First-principles data

At the r2SCAN level, the neutral Zn vacancy (VZn) in Mg2ZnO3 (P-3m1) (24-site supercell) shows a net spin magnetisation per cell of 2 Bohr magnetons and a maximum local spin moment of 0.214 Bohr magnetons. At the r2SCAN level, an O-for-F substitution (OF) in KNaGeF6 (F-43m) (x_O = 16.7%) shows a net spin magnetisation per cell of 1 Bohr magnetons and a maximum local spin moment of 0.549 Bohr magnetons. According to PBE, P substituting for S (3-fold site) in Sr2MgB2S6 (C2/m) (1 in 18) has a net spin magnetisation per cell of 1 Bohr magnetons and a maximum local spin moment of 0.763 Bohr magnetons. According to PBE, the neutral Si vacancy (VSi) (site 1 of 2) in HfSnSi2O8 (I-4m2) (36-site supercell) has a net spin magnetisation per cell of 4 Bohr magnetons and a maximum local spin moment of 0.702 Bohr magnetons. According to r2SCAN, a neutral F interstitial in GeSiO4 (C2) (36-atom cell) has a net spin magnetisation per cell of 1 Bohr magnetons and a maximum local spin moment of 0.476 Bohr magnetons. At the PBE+D3(BJ) level, a neutral In-on-S antisite (site 2 of 3) in In2Ga6Se5S3 (P3m1) (48-atom cell) shows a net spin magnetisation per cell of 1.001 Bohr magnetons and a maximum local spin moment of 0.149 Bohr magnetons. At the r2SCAN level, Zn substituting for Al in calcite-type AlBO3 (R-3c) (1 in 8) shows a net spin magnetisation per cell of 1 Bohr magnetons and a maximum local spin moment of 0.090 Bohr magnetons. At the PBEsol level, the neutral Mg vacancy (VMg) in cubic Mg2Ge (24-site supercell) (remark: doubtful) shows a net spin magnetisation per cell of 0.211 Bohr magnetons and a maximum local spin moment of 0.016 Bohr magnetons.